Calculated properties

The (11-20) face of AgF₂H [R-3m, no. 166] (9.2 Å thick film) was studied in HSE06@PBE, where its calculated smallest direct gap equals 3.844 eV.

Within PET-OMat-S (machine-learned potential), Ga3Al2N2SbP2 [Cm] is found to have a shear modulus (Hill average) of 52.84 GPa, a Young's modulus (Hill average) of 132.6 GPa, a highest zone-centre vibration of the computed cell of 666.6 cm⁻¹, an energy of mixing from Ga3Al2N2P3 and Ga3Al2N2Sb3 in the Cm structure of 16.33 meV/atom, a Poisson's ratio (Hill average) of 0.255 and a longitudinal speed of sound in a polycrystal of 5.990 km/s.

GaAl4N5 [I-4] was studied in HSE06 hybrid DFT, where its lattice constant a equals 6.942 Å, its lattice constant c equals 4.392 Å, its density equals 3.886 g/cm³, its mean distance to the nearest neighbour equals 1.894 Å and its shortest distance between two atoms equals 1.887 Å.

A freestanding sheet of Hf₂Sn₃S₉Se [Cm, no. 8] (2-layer slab) was studied in TASK, where its calculated band gap equals 1.71 eV.

Zn_Ga in In₂GaAlS₆ [C2/c, no. 15] (substitution level 1/4) was studied in r2SCAN meta-GGA, where its lattice constant a equals 11.56 Å, its lattice constant b equals 15.51 Å, its lattice constant c equals 5.930 Å, its mean distance from the doped site to its 4 nearest neighbours equals 2.335 Å and its change in volume per atom equals -0.731 %.

Be₈Hf₃Zr [Fmmm, no. 69] was studied in optB86b-vdW (remark: doubtful: it includes the strain energy of another functional's geometry), where its energy of mixing from Be2Hf and Be2Zr in the P6/mmm structure equals 0.472 meV/atom.

Within PET-OMat-S (machine-learned potential), MgPt2Ga [P63/mmc] is found to have a shear modulus (Hill average) of 37.70 GPa, a Young's modulus (Hill average) of 102.8 GPa, an elastic constant C11 of 190.9 GPa, an elastic constant C12 of 103.4 GPa, an elastic constant C13 of 98.89 GPa and an elastic constant C33 of 158.5 GPa.

V_Ti⁰ in CaIn₂TiO₆ [R3, no. 146] (40-atom supercell) was studied in r2SCAN+D3(BJ), where its net spin moment of the cell equals 4 μB and its largest spin moment on one atom equals 0.595 μB.

Within r2SCAN meta-GGA, PbCd₃SSe₃ [Pmm2, no. 25] is found to have a lattice constant a of 4.341 Å, a lattice constant b of 9.091 Å and a lattice constant c of 6.139 Å.

Within HSE06 hybrid DFT, the (110) face of Fe₂Al [I4₁/amd, no. 141] (5.0 Å thick film) is found to have a magnetic moment of 1.90 μB per atom.

Within r2SCAN meta-GGA, Ti3GaC [P4/mbm] is found to have a lattice constant a of 5.831 Å, a lattice constant c of 4.186 Å, a density of 5.259 g/cm³, a mean distance to the nearest neighbour of 2.218 Å and a shortest distance between two atoms of 2.076 Å.

Within r2SCAN meta-GGA, Al_B in SrPt₂B [P3₂12, no. 153] (substitution level 1/9) is found to have a density of states within about 0.4 eV of the Fermi level of 0.341 states/eV per atom.

Within r2SCAN meta-GGA, Rb₂Li₂ZnCdSe₄ [C222, no. 21] is found to have a bulk modulus of 27 GPa.

The (10-10) face of MgPb₃S₂Se₂ [R-3m, no. 166] (5.9 Å thick film) was studied in MS1 (remark: doubtful: it includes the strain energy of another functional's geometry), where its surface energy equals 0.38 J/m².

The (11-20) surface of Ga4NP2Sb [P3m1] (7.6 Å film) was studied in SOGGA (remark: doubtful: it includes the strain energy of another functional's geometry), where its surface energy equals 0.26 J/m².

Pd2Ge2S4TeSe [Cm] was studied in rev-vdW-DF2, where its formation energy equals -0.35 eV per atom.

Cu3Ta2O8 [P-1] was studied in DFT (PBEsol) (remark: not the ground state), where its Poisson's ratio (Hill average) equals 0.311, its longitudinal speed of sound in a polycrystal equals 4.935 km/s, its transverse speed of sound in a polycrystal equals 2.585 km/s and its elastic Debye temperature equals 381.5 K.

Within DFT (PBEsol), v_Al⁰ in Mg₄Au₅Al [P4/mmm, no. 123] (40 atoms per supercell, pure elements as reference) (remark: doubtful) is found to have a formation energy of 0.77 eV.

Within HISS, the (100) face of MgGa₂Al₂ [I4/mmm, no. 139] (8.2 Å thick film) is found to have a work function of 4.41 eV.

Fe_Ga (site 1 of 6) in Ga₆TeSe₅ [P3m1, no. 156] (substitution level 1/18) was studied in HSE06+D3(BJ), where its calculated gap between filled and empty levels equals 0.533 eV, its net spin moment of the cell equals 5 μB and its largest spin moment on one atom equals 3.743 μB.

Ga substituting for Si in SiS2 [P21/c] (1 in 12) was studied in r2SCAN+D3(BJ), where its calculated widest gap near the Fermi level equals 3.241 eV and its calculated gap between filled and empty levels equals 0.000 eV.

Within DFT (PBEsol), v_Os⁰ in UOs₃B₂ [P6/mmm, no. 191] (36-atom supercell) is found to have a spin polarisation near the Fermi level of 22.12 %.

Cu_Pd (13-fold site) in Pd₆Al₅ [C2/m, no. 12] (substitution level 1/18) was studied in r2SCAN-L, where its density of states within about 0.4 eV of the Fermi level equals 0.368 states/eV per atom.

The (010) face of Cd₄HgSe₂Te₃ [R3m, no. 160] (4.5 Å thick film) was studied in r2SCAN meta-GGA, where its electron affinity equals 3.51 eV.

Within r2SCAN+SOC, the (110) face of Nb₅C₂ [C2/c, no. 15] (10.0 Å thick film) is found to have a work function of 3.86 eV.

V_In⁰ in Co₂Ni₂InSb [P-6m2, no. 187] (36 atoms per supercell, pure elements as reference) was studied in PET-OMat-S (machine-learned potential) (remark: not the ground state), where its formation energy equals -0.13 eV.

W_Ta in GaTaO₄ [I4₁md, no. 109] (substitution level 1/8) was studied in r2SCAN+D3(BJ), where its net spin moment of the cell equals 1 μB.

The (100) surface of CsLiCdTe2 [I-4m2] (4.6 Å film) was studied in r2SCAN meta-GGA, where its calculated band gap equals 2.43 eV.

Within r2SCAN+SOC, Asᵢ⁰ in In₈P₆AsSb [Pm, no. 6] (32 atoms per supercell, pure elements as reference) (remark: doubtful: it includes the strain energy of another functional's geometry) is found to have a formation energy of 3.10 eV.

The (10-10) surface of Cr2Al [P-3m1] (7.0 Å film) was studied in HSE06 hybrid DFT, where its calculated band gap equals 0.00 eV.

Within r2SCAN meta-GGA, La_Au⁰ in LaAuGa₂ [R-3m, no. 166] (32-atom supercell) is found to have a density of states within about 0.4 eV of the Fermi level of 0.434 states/eV per atom.

ScZrNi₂ [Fm-3m, no. 225] was studied in HSE06 hybrid DFT, where its density of states within about 0.2 eV of the Fermi level equals 0.567 states/eV per atom and its mean Fermi velocity equals 5.905 10⁵ m/s.